Relaxed structures from a DFT study of a Ga vacancy near the interface of pseudomorphic Al0.5Ga0.5N on GaN(0001)

They can include metastable forms and reference structures, such as a clean host or a free molecule. Learned potentials proposed many of the starting structures, and made any amorphous part.

A periodic cell (Al40Ga119N160, charge +3), relaxed in r2SCAN:
319
Lattice="12.7344 0 0 0 11.0283 0 0 0 25.6158" pbc="T T T"
N 0.013 1.838 0.737
N 3.187 1.833 0.689
N 9.56 1.831 0.686
N 1.597 4.595 0.689
N 4.786 4.592 0.749
N 7.966 4.591 0.702
N 11.159 4.594 0.733
N 0.009 7.349 0.692
N 3.188 7.351 0.735
N 6.371 7.35 0.687
N 9.562 7.35 0.734
N 1.602 10.109 0.739
N 4.778 10.101 0.695
N 7.966 10.101 0.734
N 11.15 10.105 0.687
N 6.375 1.833 0.75
Ga 1.605 0.918 1.348
Ga 4.767 0.907 1.323
Ga 7.981 0.91 1.328
Ga 11.152 0.912 1.326
Ga 0.018 3.677 1.345
Ga 3.177 3.667 1.318
Ga 6.382 3.674 1.336
Ga 9.567 3.666 1.315
Ga 1.594 6.427 1.338
Ga 4.784 6.443 1.33
Ga 7.961 6.438 1.319
Ga 11.158 6.434 1.339
Ga 0.004 9.185 1.33
Ga 3.191 9.187 1.349
Ga 6.368 9.182 1.332
Ga 9.567 9.19 1.337
N 1.614 0.919 3.322
N 4.769 0.904 3.309
N 7.985 0.899 3.304
N 11.16 0.914 3.299
N 0.027 3.674 3.318
N 3.185 3.666 3.297
N 9.581 3.664 3.295
N 1.604 6.424 3.319
N 4.783 6.438 3.304
N 7.964 6.442 3.304
N 11.158 6.429 3.308
N 0.013 9.188 3.303
N 3.191 9.177 3.323
N 6.371 9.174 3.313
N 9.567 9.187 3.307
N 6.388 3.667 3.354
Ga 0.016 1.833 3.925
Ga 3.192 1.844 3.942
Ga 6.381 1.782 3.857
Ga 9.575 1.825 3.914
Ga 1.61 4.591 3.945
Ga 4.755 4.607 3.851
Ga 8.018 4.61 3.859
Ga 11.173 4.594 3.919
Ga 3.191 7.344 3.941
Ga 6.365 7.342 3.937
Ga 0.013 7.354 3.925
Ga 9.571 7.353 3.914
Ga 1.601 10.107 3.93
Ga 4.779 10.091 3.928
Ga 7.971 10.085 3.918
Ga 11.16 10.107 3.921
N 0.023 1.835 5.896
N 6.388 1.797 5.889
N 9.568 1.825 5.889
N 3.212 1.873 5.939
N 1.645 4.588 5.935
N 4.8 4.583 5.866
N 8.008 4.595 5.888
N 11.175 4.59 5.894
N 3.214 7.321 5.934
N 6.347 7.313 5.935
N 9.559 7.343 5.888
N 0.011 7.356 5.893
N 1.613 10.114 5.904
N 4.783 10.098 5.902
N 7.957 10.082 5.896
N 11.154 10.107 5.889
Ga 6.404 3.656 6.064
Ga 1.614 0.927 6.528
Ga 4.777 0.9 6.501
Ga 7.994 0.888 6.491
Ga 11.171 0.912 6.513
Ga 0.036 3.669 6.518
Ga 9.599 3.655 6.491
Ga 1.589 6.438 6.528
Ga 7.973 6.439 6.495
Ga 11.158 6.433 6.511
Ga 0.013 9.197 6.517
Ga 3.19 9.173 6.52
Ga 6.364 9.165 6.521
Ga 9.569 9.184 6.5
Ga 3.248 3.708 6.566
Ga 4.774 6.365 6.563
N 4.778 0.907 8.466
N 7.982 0.889 8.463
N 11.166 0.933 8.475
N 1.663 0.981 8.493
N 0.067 3.681 8.483
N 9.584 3.651 8.459
N 7.947 6.426 8.46
N 11.135 6.434 8.478
N 1.546 6.458 8.481
N 3.185 9.143 8.484
N 6.333 9.101 8.489
N 0.011 9.224 8.478
N 9.561 9.193 8.467
N 3.406 3.915 8.639
N 4.67 6.127 8.639
Ga 0.028 1.844 9.127
Ga 9.582 1.816 9.13
Ga 11.221 4.603 9.121
Ga 9.578 7.385 9.121
Ga 12.714 7.391 9.123
Ga 4.749 10.041 9.129
Ga 7.958 10.022 9.121
Ga 1.607 10.133 9.122
Ga 11.156 10.128 9.119
Ga 6.38 1.486 9.216
Ga 3.253 1.904 9.155
Ga 1.608 4.666 9.156
N 4.652 4.666 9.166
Ga 8.273 4.751 9.207
Ga 6.331 7.248 9.151
Ga 3.116 7.315 9.159
N 4.678 4.652 10.757
N 7.945 4.605 11.042
N 6.351 1.843 11.052
N 9.543 1.841 11.063
N 3.182 1.863 11.073
N 12.721 1.851 11.073
N 1.549 4.628 11.081
N 11.115 4.601 11.064
N 3.133 7.379 11.086
N 6.344 7.351 11.069
N 9.523 7.357 11.064
N 12.706 7.374 11.068
N 1.576 10.13 11.069
N 4.763 10.123 11.065
N 7.935 10.113 11.063
N 11.127 10.121 11.063
Ga 6.309 3.711 11.585
Ga 1.574 0.934 11.716
Ga 4.736 0.917 11.747
Ga 7.977 0.916 11.732
Ga 11.141 0.92 11.73
Ga 3.129 3.702 11.673
Ga 9.553 3.659 11.742
Ga 12.708 3.683 11.725
Ga 11.125 6.446 11.718
Ga 1.545 6.459 11.747
Ga 4.725 6.467 11.661
Ga 7.937 6.465 11.743
Ga 3.156 9.215 11.726
Ga 6.346 9.198 11.728
Ga 9.544 9.202 11.718
Ga 12.717 9.207 11.727
N 6.356 3.72 13.542
N 3.147 3.681 13.626
N 4.785 6.445 13.599
N 4.732 0.911 13.675
N 7.973 0.948 13.651
N 11.096 0.911 13.678
N 1.612 0.952 13.652
N 0.012 3.704 13.658
N 9.497 3.665 13.673
N 1.537 6.43 13.687
N 7.91 6.423 13.671
N 11.154 6.461 13.654
N 3.202 9.221 13.658
N 6.318 9.177 13.671
N 9.565 9.218 13.653
N 12.689 9.186 13.679
Al 7.928 4.6 14.245
Al 9.539 1.844 14.279
Ga 12.722 1.848 14.293
Al 3.168 1.856 14.262
Ga 6.35 1.864 14.262
Al 1.575 4.609 14.265
Ga 4.757 4.607 14.27
Ga 11.128 4.609 14.295
Ga 3.167 7.361 14.279
Al 6.342 7.355 14.259
Ga 9.539 7.364 14.294
Al 12.713 7.368 14.281
Ga 1.578 10.123 14.293
Al 4.761 10.115 14.279
Ga 7.943 10.114 14.293
Al 11.128 10.119 14.278
N 3.139 1.833 16.145
N 1.55 4.581 16.149
N 7.901 4.577 16.131
N 6.314 7.337 16.142
N 9.505 1.826 16.158
N 0.017 1.862 16.235
N 6.384 1.873 16.208
N 4.794 4.619 16.211
N 11.156 4.619 16.235
N 12.686 7.341 16.163
N 3.205 7.375 16.223
N 9.563 7.375 16.234
N 1.61 10.135 16.235
N 4.732 10.1 16.159
N 7.973 10.134 16.233
N 11.095 10.097 16.161
Al 1.587 0.931 16.809
Ga 4.756 0.927 16.808
Al 7.949 0.932 16.805
Ga 11.122 0.92 16.82
Ga 3.163 3.68 16.814
Al 6.357 3.687 16.807
Ga 9.523 3.679 16.811
Al 12.728 3.686 16.809
Ga 1.572 6.435 16.812
Al 4.767 6.441 16.807
Ga 7.931 6.43 16.807
Al 11.133 6.443 16.815
Al 3.177 9.2 16.809
Ga 6.345 9.189 16.815
Al 9.542 9.2 16.813
Ga 12.713 9.194 16.82
N 1.622 0.946 18.696
N 7.982 0.946 18.693
N 0.027 3.703 18.696
N 6.392 3.702 18.692
N 4.802 6.456 18.693
N 11.168 6.458 18.7
N 3.211 9.214 18.695
N 9.576 9.215 18.699
N 4.737 0.907 18.76
N 11.102 0.906 18.769
N 3.146 3.664 18.763
N 9.507 3.663 18.762
N 1.553 6.419 18.763
N 7.916 6.416 18.759
N 6.327 9.174 18.765
N 12.695 9.178 18.769
Ga 0.001 1.848 19.342
Al 3.173 1.841 19.341
Ga 6.367 1.848 19.344
Al 9.536 1.84 19.34
Al 1.58 4.598 19.341
Ga 4.776 4.604 19.345
Al 7.945 4.596 19.342
Ga 11.141 4.604 19.342
Ga 3.184 7.361 19.343
Al 6.354 7.352 19.341
Ga 9.548 7.36 19.342
Al 12.723 7.354 19.341
Ga 1.593 10.119 19.343
Al 4.763 10.111 19.338
Ga 7.958 10.119 19.342
Al 11.13 10.111 19.343
N 3.147 1.821 21.233
N 9.511 1.82 21.233
N 1.555 4.577 21.232
N 7.919 4.577 21.233
N 6.328 7.333 21.232
N 12.697 7.334 21.232
N 4.737 10.093 21.23
N 11.104 10.091 21.234
N 0.029 1.858 21.301
N 6.395 1.859 21.304
N 4.804 4.615 21.305
N 11.17 4.614 21.302
N 3.213 7.372 21.302
N 9.577 7.371 21.302
N 1.621 10.13 21.302
N 7.986 10.13 21.302
Al 1.594 0.923 21.869
Ga 4.764 0.915 21.87
Al 7.96 0.924 21.872
Ga 11.132 0.916 21.867
Al 0.003 3.68 21.869
Ga 3.172 3.673 21.87
Al 6.369 3.68 21.874
Ga 9.539 3.674 21.869
Ga 1.58 6.431 21.868
Al 4.777 6.437 21.872
Ga 7.947 6.429 21.87
Al 11.145 6.438 21.869
Al 3.186 9.195 21.869
Ga 6.355 9.188 21.866
Al 9.553 9.195 21.869
Ga 12.724 9.187 21.869
N 1.63 0.939 23.768
N 4.744 0.898 23.837
N 7.996 0.939 23.773
N 11.113 0.899 23.831
N 0.04 3.696 23.768
N 3.153 3.656 23.836
N 6.405 3.696 23.777
N 9.519 3.657 23.835
N 1.56 6.413 23.831
N 7.927 6.412 23.835
N 4.812 6.452 23.773
N 11.182 6.454 23.768
N 3.221 9.211 23.769
N 6.334 9.17 23.831
N 9.589 9.211 23.768
N 12.704 9.17 23.833
Ga 0.009 1.841 24.389
Al 3.182 1.835 24.396
Ga 6.374 1.838 24.391
Al 9.554 1.835 24.394
Al 1.591 4.595 24.396
Ga 4.782 4.597 24.391
Al 7.961 4.593 24.401
Ga 11.154 4.598 24.385
Al 0.002 7.351 24.399
Ga 3.187 7.356 24.387
Al 6.367 7.351 24.394
Ga 9.56 7.355 24.385
Ga 1.599 10.112 24.39
Al 4.774 10.104 24.399
Ga 7.966 10.108 24.385
Al 11.145 10.107 24.395

A periodic cell (Al40Ga119N160, charge +1), relaxed in r2SCAN:
319
Lattice="12.7344 0 0 0 11.0283 0 0 0 25.6158" pbc="T T T"
N 0.022 1.833 0.738
N 3.199 1.834 0.697
N 6.383 1.829 0.737
N 9.564 1.828 0.687
N 1.611 4.589 0.697
N 4.794 4.588 0.74
N 7.974 4.587 0.69
N 11.164 4.588 0.736
N 0.016 7.344 0.694
N 3.201 7.344 0.745
N 6.375 7.34 0.695
N 9.564 7.343 0.735
N 1.611 10.105 0.742
N 4.786 10.101 0.699
N 7.971 10.099 0.735
N 11.155 10.1 0.687
Ga 11.156 0.908 1.337
Ga 9.565 3.665 1.337
Ga 7.965 6.422 1.346
Ga 0.011 9.182 1.342
Ga 6.374 9.175 1.347
Ga 9.571 9.184 1.35
Ga 1.617 0.917 1.362
Ga 4.784 0.91 1.351
Ga 7.98 0.911 1.35
Ga 0.028 3.673 1.359
Ga 3.199 3.668 1.354
Ga 6.39 3.669 1.351
Ga 1.603 6.423 1.354
Ga 4.794 6.423 1.366
Ga 11.163 6.429 1.351
Ga 3.203 9.182 1.365
N 1.628 0.916 3.328
N 4.793 0.911 3.322
N 7.984 0.901 3.311
N 11.171 0.907 3.3
N 0.041 3.671 3.323
N 3.22 3.672 3.328
N 6.4 3.659 3.311
N 9.579 3.662 3.302
N 1.614 6.421 3.327
N 4.795 6.406 3.335
N 7.967 6.418 3.317
N 11.165 6.425 3.311
N 0.022 9.183 3.307
N 3.206 9.171 3.331
N 6.378 9.165 3.317
N 9.572 9.177 3.309
Ga 0.026 1.829 3.939
Ga 6.398 1.824 3.934
Ga 9.579 1.822 3.928
Ga 7.988 4.575 3.935
Ga 11.174 4.585 3.931
Ga 0.019 7.347 3.94
Ga 9.567 7.338 3.931
Ga 1.614 10.102 3.945
Ga 4.795 10.098 3.947
Ga 7.976 10.087 3.932
Ga 11.162 10.098 3.935
Ga 3.212 1.843 3.965
Ga 1.631 4.586 3.965
Ga 4.824 4.568 3.96
Ga 3.21 7.332 3.963
Ga 6.375 7.33 3.961
N 0.035 1.831 5.901
N 6.413 1.81 5.9
N 9.585 1.813 5.885
N 3.224 1.873 5.948
N 1.661 4.586 5.946
N 8.008 4.567 5.899
N 11.191 4.585 5.892
N 3.225 7.317 5.948
N 6.352 7.307 5.943
N 9.56 7.33 5.894
N 0.017 7.351 5.899
N 1.622 10.11 5.911
N 4.794 10.102 5.91
N 7.968 10.068 5.894
N 11.158 10.094 5.895
N 4.881 4.539 5.955
Ga 1.63 0.928 6.539
Ga 4.81 0.913 6.525
Ga 8.004 0.876 6.512
Ga 11.177 0.904 6.521
Ga 9.609 3.649 6.511
Ga 0.044 3.668 6.534
Ga 1.596 6.437 6.544
Ga 7.973 6.406 6.519
Ga 11.158 6.423 6.523
Ga 0.02 9.192 6.528
Ga 3.208 9.177 6.538
Ga 6.374 9.158 6.535
Ga 9.567 9.166 6.524
Ga 6.474 3.614 6.613
Ga 3.275 3.713 6.591
Ga 4.786 6.345 6.589
N 7.996 0.868 8.466
N 11.183 0.91 8.477
N 1.671 0.99 8.5
N 4.836 0.971 8.479
N 9.595 3.643 8.462
N 0.049 3.687 8.493
N 7.913 6.347 8.472
N 11.127 6.43 8.481
N 1.541 6.474 8.493
N 6.334 9.103 8.493
N 0.015 9.222 8.485
N 3.207 9.184 8.498
N 9.544 9.155 8.483
N 3.366 3.935 8.658
N 4.635 6.16 8.657
Ga 6.458 1.923 9.028
Ga 7.918 4.466 9.022
Ga 0.028 1.848 9.125
Ga 9.584 1.809 9.098
Ga 3.28 1.914 9.147
Ga 11.155 4.594 9.116
Ga 6.336 7.243 9.142
Ga 9.517 7.31 9.113
Ga 12.694 7.388 9.123
Ga 1.612 10.144 9.121
Ga 4.796 10.124 9.12
Ga 7.944 10.061 9.114
Ga 11.138 10.104 9.114
Ga 1.582 4.673 9.16
N 4.601 4.702 9.186
Ga 3.112 7.351 9.162
N 4.642 4.675 10.781
N 9.54 1.841 11.048
N 6.348 1.875 10.998
N 7.912 4.591 10.989
N 3.178 1.872 11.073
N 12.716 1.853 11.076
N 1.53 4.636 11.091
N 11.103 4.605 11.068
N 3.118 7.396 11.095
N 6.334 7.353 11.068
N 9.51 7.351 11.064
N 12.694 7.379 11.073
N 1.569 10.139 11.072
N 4.762 10.134 11.065
N 7.93 10.114 11.064
N 11.119 10.119 11.065
Ga 6.305 3.712 11.581
Ga 1.576 0.944 11.705
Ga 4.772 0.944 11.693
Ga 7.941 0.937 11.671
Ga 11.124 0.925 11.711
Ga 3.117 3.711 11.666
Ga 9.508 3.676 11.683
Ga 12.688 3.688 11.715
Ga 7.927 6.423 11.688
Ga 11.109 6.445 11.704
Ga 1.536 6.468 11.741
Ga 4.714 6.477 11.653
Ga 3.16 9.234 11.713
Ga 6.344 9.2 11.708
Ga 9.528 9.196 11.697
Ga 12.709 9.213 11.717
N 1.606 0.956 13.65
N 7.962 0.955 13.624
N 3.135 3.686 13.629
N 6.343 3.727 13.554
N 9.483 3.67 13.648
N 7.901 6.42 13.649
N 4.775 6.453 13.601
N 9.559 9.219 13.646
N 4.73 0.919 13.652
N 11.09 0.913 13.672
N 0.002 3.707 13.658
N 1.53 6.436 13.689
N 11.148 6.464 13.652
N 3.197 9.229 13.656
N 6.313 9.18 13.665
N 12.684 9.19 13.678
Al 3.169 1.858 14.241
Ga 6.346 1.868 14.239
Al 9.526 1.85 14.246
Al 7.92 4.603 14.224
Al 6.341 7.357 14.236
Ga 12.713 1.85 14.276
Al 1.565 4.612 14.254
Ga 4.748 4.613 14.259
Ga 11.109 4.608 14.27
Ga 3.162 7.369 14.266
Ga 9.523 7.362 14.267
Al 12.704 7.37 14.27
Ga 1.573 10.128 14.279
Al 4.76 10.127 14.256
Ga 7.937 10.125 14.262
Al 11.12 10.122 14.261
N 3.137 1.835 16.136
N 9.499 1.829 16.14
N 1.544 4.584 16.146
N 7.898 4.58 16.123
N 6.312 7.339 16.132
N 4.728 10.105 16.147
N 0.013 1.864 16.229
N 6.381 1.875 16.2
N 4.788 4.623 16.21
N 11.149 4.62 16.224
N 12.681 7.344 16.159
N 3.2 7.379 16.22
N 9.557 7.376 16.222
N 1.606 10.138 16.231
N 7.97 10.138 16.218
N 11.091 10.099 16.153
Al 1.584 0.934 16.795
Ga 4.755 0.93 16.792
Al 7.945 0.934 16.786
Ga 11.116 0.924 16.8
Ga 3.16 3.682 16.8
Al 6.353 3.689 16.791
Ga 9.518 3.68 16.793
Al 12.721 3.688 16.795
Ga 1.568 6.438 16.8
Al 4.764 6.445 16.793
Ga 7.928 6.432 16.79
Al 11.126 6.444 16.798
Al 3.175 9.204 16.795
Ga 6.343 9.193 16.793
Al 9.536 9.202 16.794
Ga 12.71 9.197 16.807
N 1.62 0.947 18.688
N 7.982 0.946 18.681
N 0.025 3.704 18.688
N 6.391 3.703 18.683
N 4.801 6.458 18.685
N 11.166 6.459 18.69
N 3.211 9.216 18.688
N 9.575 9.216 18.688
N 4.736 0.908 18.752
N 11.1 0.907 18.759
N 3.144 3.664 18.756
N 9.505 3.663 18.752
N 1.551 6.42 18.758
N 7.915 6.417 18.75
N 6.326 9.175 18.753
N 12.694 9.179 18.763
Ga 0 1.849 19.333
Al 3.173 1.841 19.332
Ga 6.366 1.849 19.332
Al 9.536 1.841 19.329
Al 1.579 4.598 19.332
Ga 4.775 4.605 19.334
Al 7.944 4.597 19.33
Ga 11.139 4.604 19.332
Ga 3.183 7.362 19.334
Al 6.354 7.354 19.33
Ga 9.547 7.361 19.331
Al 12.721 7.354 19.332
Ga 1.593 10.12 19.334
Al 4.764 10.112 19.329
Ga 7.956 10.12 19.33
Al 11.129 10.112 19.333
N 3.148 1.819 21.225
N 9.513 1.819 21.223
N 1.556 4.576 21.226
N 7.921 4.576 21.224
N 6.33 7.333 21.223
N 12.698 7.332 21.226
N 4.739 10.091 21.223
N 11.105 10.09 21.226
N 0.031 1.858 21.296
N 6.397 1.858 21.294
N 4.806 4.615 21.296
N 11.172 4.614 21.295
N 3.214 7.372 21.296
N 9.579 7.371 21.294
N 1.623 10.129 21.297
N 7.988 10.129 21.293
Al 1.597 0.923 21.869
Ga 4.766 0.914 21.868
Al 7.963 0.922 21.867
Ga 11.133 0.915 21.865
Al 0.005 3.68 21.868
Ga 3.174 3.672 21.868
Al 6.371 3.679 21.869
Ga 9.541 3.672 21.866
Ga 1.583 6.429 21.868
Al 4.779 6.437 21.869
Ga 7.948 6.429 21.866
Al 11.146 6.437 21.867
Al 3.189 9.194 21.87
Ga 6.357 9.186 21.866
Al 9.554 9.193 21.866
Ga 12.726 9.186 21.867
N 1.637 0.938 23.768
N 4.747 0.895 23.831
N 8.001 0.936 23.765
N 11.117 0.897 23.828
N 0.046 3.695 23.767
N 3.157 3.653 23.831
N 6.41 3.693 23.767
N 9.524 3.653 23.828
N 1.566 6.41 23.831
N 7.929 6.41 23.828
N 4.817 6.451 23.767
N 11.186 6.452 23.766
N 3.227 9.207 23.769
N 6.337 9.166 23.83
N 9.592 9.208 23.764
N 12.709 9.167 23.83
Ga 0.015 1.838 24.396
Al 3.19 1.834 24.407
Ga 6.379 1.836 24.395
Al 9.556 1.832 24.401
Al 1.599 4.591 24.407
Ga 4.788 4.595 24.397
Al 7.965 4.59 24.403
Ga 11.157 4.594 24.394
Al 0.007 7.347 24.405
Al 6.37 7.346 24.406
Ga 3.196 7.351 24.401
Ga 9.562 7.351 24.394
Ga 1.606 10.11 24.398
Al 4.779 10.104 24.409
Ga 7.97 10.107 24.394
Al 11.148 10.104 24.4

A periodic cell (Al40Ga119N160, charge +1, net moment 2 μB), relaxed in r2SCAN:
319
Lattice="12.7344 0 0 0 11.0283 0 0 0 25.6158" pbc="T T T"
N 0 1.839 0.727
N 3.181 1.837 0.682
N 6.369 1.839 0.728
N 9.549 1.837 0.682
N 1.589 4.594 0.682
N 4.776 4.596 0.729
N 7.957 4.594 0.682
N 11.144 4.597 0.727
N 3.185 7.353 0.728
N 6.365 7.352 0.682
N 9.553 7.354 0.727
N 12.731 7.352 0.681
N 1.592 10.11 0.727
N 4.773 10.107 0.68
N 7.961 10.11 0.727
N 11.14 10.109 0.682
Ga 1.594 0.921 1.343
Ga 4.769 0.914 1.328
Ga 7.965 0.921 1.343
Ga 11.137 0.916 1.333
Ga 0.003 3.678 1.343
Ga 3.176 3.672 1.329
Ga 6.373 3.679 1.342
Ga 9.546 3.672 1.331
Ga 1.584 6.431 1.328
Ga 4.78 6.437 1.341
Ga 7.955 6.431 1.328
Ga 11.147 6.436 1.345
Ga 3.188 9.195 1.342
Ga 6.362 9.189 1.33
Ga 9.556 9.194 1.345
Ga 12.728 9.187 1.333
N 1.59 0.919 3.301
N 4.773 0.914 3.291
N 7.962 0.92 3.302
N 11.14 0.918 3.296
N -0.001 3.676 3.301
N 3.18 3.674 3.297
N 6.369 3.677 3.305
N 9.55 3.674 3.294
N 1.586 6.433 3.29
N 4.777 6.435 3.304
N 7.96 6.433 3.29
N 11.144 6.434 3.303
N 3.184 9.193 3.301
N 6.365 9.191 3.293
N 9.553 9.192 3.303
N 12.731 9.189 3.296
Ga 3.183 1.832 3.918
Ga 6.366 1.831 3.915
Ga 9.552 1.839 3.929
Ga 12.732 1.837 3.925
Ga 1.586 4.598 3.918
Ga 4.773 4.595 3.908
Ga 7.964 4.599 3.919
Ga 11.141 4.595 3.924
Ga 3.176 7.354 3.914
Ga 6.373 7.356 3.918
Ga 9.551 7.353 3.924
Ga 12.733 7.354 3.928
Ga 1.589 10.108 3.924
Ga 4.776 10.107 3.927
Ga 7.959 10.109 3.924
Ga 11.143 10.111 3.929
N 0 1.839 5.889
N 3.185 1.83 5.879
N 6.363 1.832 5.879
N 9.549 1.84 5.891
N 1.587 4.6 5.879
N 4.774 4.595 5.895
N 7.962 4.6 5.881
N 11.141 4.596 5.888
N -0.001 7.353 5.89
N 3.176 7.352 5.877
N 6.374 7.354 5.878
N 9.551 7.354 5.888
N 1.59 10.108 5.888
N 4.775 10.105 5.891
N 7.959 10.11 5.888
N 11.142 10.112 5.89
Ga 1.59 0.917 6.514
Ga 4.774 0.914 6.513
Ga 7.958 0.918 6.514
Ga 11.142 0.92 6.519
Ga 3.181 3.673 6.476
Ga 6.367 3.675 6.478
Ga 9.551 3.677 6.515
Ga 12.732 3.676 6.514
Ga 1.588 6.434 6.513
Ga 4.775 6.436 6.475
Ga 7.962 6.436 6.513
Ga 11.142 6.434 6.517
Ga 3.18 9.188 6.514
Ga 6.37 9.19 6.514
Ga 9.552 9.192 6.517
Ga 12.732 9.191 6.518
N 2.983 3.558 8.402
N 6.556 3.565 8.409
N 4.775 6.664 8.404
N 1.584 0.91 8.48
N 4.773 0.906 8.479
N 7.961 0.916 8.48
N 11.141 0.922 8.479
N 9.556 3.677 8.477
N 12.727 3.675 8.48
N 1.581 6.437 8.478
N 7.968 6.439 8.478
N 11.141 6.434 8.48
N 3.177 9.192 8.48
N 6.373 9.197 8.478
N 9.553 9.193 8.48
N 12.729 9.191 8.478
Ga 3.19 1.79 9.136
Ga 6.354 1.791 9.14
Ga 9.553 1.84 9.116
Ga 12.729 1.837 9.118
Ga 1.559 4.626 9.138
Ga 7.992 4.627 9.138
Ga 11.14 4.602 9.121
Ga 3.136 7.361 9.14
Ga 6.412 7.367 9.136
Ga 9.56 7.36 9.12
Ga 12.723 7.36 9.117
Ga 1.578 10.103 9.121
Ga 4.775 10.095 9.117
Ga 7.968 10.107 9.12
Ga 11.143 10.114 9.115
N 3.184 1.828 11.076
N 6.364 1.825 11.082
N 9.552 1.84 11.07
N 12.731 1.837 11.075
N 1.585 4.6 11.077
N 7.968 4.601 11.077
N 11.139 4.596 11.076
N 0.001 7.352 11.071
N 3.171 7.354 11.082
N 6.377 7.358 11.076
N 9.548 7.35 11.077
N 1.585 10.105 11.076
N 4.776 10.108 11.072
N 7.959 10.106 11.076
N 11.144 10.11 11.07
N 4.774 4.591 11.33
Ga 1.581 0.912 11.714
Ga 4.772 0.911 11.734
Ga 7.97 0.912 11.714
Ga 11.139 0.916 11.72
Ga 3.136 3.647 11.729
Ga 6.413 3.649 11.717
Ga 9.558 3.672 11.725
Ga 12.724 3.673 11.714
Ga 1.581 6.435 11.734
Ga 7.963 6.435 11.734
Ga 11.143 6.435 11.713
Ga 4.776 6.484 11.714
Ga 3.179 9.2 11.715
Ga 6.369 9.198 11.725
Ga 9.555 9.19 11.711
Ga 12.727 9.188 11.722
N 1.621 0.935 13.66
N 4.743 0.898 13.688
N 7.991 0.935 13.66
N 11.11 0.901 13.682
N 0.029 3.694 13.66
N 3.143 3.652 13.692
N 6.405 3.688 13.668
N 9.52 3.658 13.684
N 1.558 6.415 13.689
N 7.928 6.415 13.688
N 4.806 6.458 13.666
N 11.173 6.451 13.661
N 3.213 9.209 13.661
N 6.336 9.172 13.684
N 9.582 9.208 13.66
N 12.701 9.171 13.684
Al 3.18 1.83 14.277
Ga 6.37 1.83 14.29
Al 9.552 1.837 14.272
Ga 12.733 1.838 14.285
Al 1.584 4.596 14.277
Ga 4.776 4.594 14.281
Al 7.965 4.596 14.277
Ga 11.143 4.596 14.287
Ga 3.178 7.356 14.29
Al 6.372 7.355 14.276
Ga 9.555 7.354 14.287
Al 12.731 7.353 14.274
Ga 1.589 10.108 14.286
Al 4.774 10.106 14.275
Ga 7.963 10.109 14.286
Al 11.142 10.11 14.271
N 3.149 1.817 16.165
N 9.517 1.818 16.162
N 0.029 1.855 16.238
N 6.396 1.853 16.24
N 1.557 4.575 16.165
N 4.804 4.611 16.234
N 7.926 4.575 16.165
N 11.171 4.612 16.238
N 6.334 7.332 16.164
N 12.7 7.332 16.164
N 3.212 7.369 16.239
N 9.58 7.369 16.239
N 1.62 10.125 16.238
N 4.741 10.088 16.164
N 7.988 10.126 16.238
N 11.108 10.09 16.162
Al 1.594 0.92 16.809
Ga 4.766 0.912 16.815
Al 7.964 0.92 16.809
Ga 11.133 0.913 16.813
Al 0.003 3.677 16.809
Ga 3.175 3.67 16.813
Al 6.371 3.678 16.808
Ga 9.543 3.67 16.814
Ga 1.581 6.428 16.815
Al 4.779 6.435 16.808
Ga 7.951 6.428 16.814
Al 11.146 6.435 16.809
Al 3.187 9.193 16.81
Ga 6.359 9.185 16.815
Al 9.555 9.193 16.808
Ga 12.724 9.185 16.813
N 1.625 0.939 18.699
N 7.993 0.939 18.698
N 0.034 3.696 18.699
N 6.401 3.696 18.698
N 4.809 6.452 18.698
N 11.177 6.453 18.699
N 3.217 9.21 18.699
N 9.585 9.21 18.698
N 4.742 0.9 18.769
N 11.11 0.9 18.767
N 3.151 3.657 18.767
N 9.518 3.657 18.768
N 1.559 6.414 18.768
N 7.926 6.414 18.768
N 6.334 9.171 18.768
N 12.701 9.171 18.768
Ga 0.006 1.842 19.341
Al 3.178 1.835 19.34
Ga 6.374 1.842 19.341
Al 9.546 1.835 19.34
Al 1.586 4.591 19.34
Ga 4.782 4.599 19.341
Al 7.953 4.591 19.339
Ga 11.149 4.599 19.341
Al 6.362 7.349 19.34
Al 12.729 7.349 19.34
Ga 3.191 7.356 19.341
Ga 9.558 7.356 19.341
Ga 1.598 10.113 19.341
Al 4.77 10.106 19.34
Ga 7.966 10.113 19.341
Al 11.137 10.106 19.339
N 3.147 1.817 21.229
N 9.515 1.817 21.229
N 1.556 4.574 21.229
N 7.923 4.574 21.229
N 6.331 7.331 21.229
N 12.698 7.331 21.229
N 4.739 10.088 21.23
N 11.106 10.088 21.229
N 0.03 1.856 21.299
N 6.398 1.856 21.299
N 4.806 4.613 21.3
N 11.173 4.613 21.299
N 3.214 7.37 21.299
N 9.581 7.37 21.299
N 1.622 10.127 21.299
N 7.99 10.127 21.299
Al 1.595 0.921 21.869
Ga 4.766 0.914 21.868
Al 7.963 0.921 21.869
Ga 11.133 0.913 21.868
Al 0.004 3.678 21.869
Ga 3.174 3.67 21.868
Al 6.371 3.678 21.869
Ga 9.541 3.67 21.868
Ga 1.582 6.428 21.868
Al 4.779 6.435 21.869
Ga 7.949 6.428 21.868
Al 11.146 6.435 21.869
Al 3.187 9.192 21.869
Ga 6.358 9.184 21.867
Al 9.555 9.193 21.869
Ga 12.724 9.185 21.868
N 1.627 0.94 23.763
N 4.74 0.899 23.826
N 7.994 0.94 23.763
N 11.108 0.899 23.826
N 0.035 3.697 23.763
N 3.149 3.656 23.827
N 6.402 3.697 23.764
N 9.516 3.656 23.826
N 1.557 6.413 23.826
N 7.924 6.413 23.826
N 4.811 6.454 23.764
N 11.178 6.454 23.762
N 3.219 9.211 23.763
N 6.333 9.17 23.826
N 9.586 9.211 23.763
N 12.699 9.17 23.826
Ga 0.004 1.841 24.389
Al 3.18 1.836 24.398
Ga 6.372 1.841 24.389
Al 9.548 1.836 24.398
Al 1.588 4.593 24.398
Ga 4.78 4.598 24.39
Al 7.956 4.593 24.398
Ga 11.147 4.598 24.389
Ga 3.188 7.355 24.389
Al 6.364 7.351 24.398
Ga 9.556 7.355 24.389
Al 12.73 7.351 24.397
Ga 1.596 10.112 24.389
Al 4.772 10.107 24.396
Ga 7.964 10.112 24.389
Al 11.139 10.108 24.398
